{"compound": "2H-aluminum nitride(10-10)", "system": "21.4 Å slab", "method": "PBE+D3", "remark": "doubtful: it includes the strain energy of another functional's geometry", "E_surf [J/m2]": 2.78}
{"compound": "PbCdSSe(11-20)", "space_group": "R3m", "system": "4.0 Å slab", "method": "PBE", "remark": "doubtful: it includes the strain energy of another functional's geometry", "E_surf [J/m2]": 0.06}
{"compound": "Sc2InGaO6", "space_group": "P-3m1", "system": "(10-10) surface, 5.8 Å film", "method": "PBE", "remark": "doubtful: it includes the strain energy of another functional's geometry", "E_surf [J/m2]": 0.88}
{"compound": "In2BAlN4", "space_group": "I-4", "system": "(100) surface, 4.6 Å film", "method": "PET-MAD-S 1.6+D3(BJ) (machine-learned potential)", "E_surf [J/m2]": 1.93}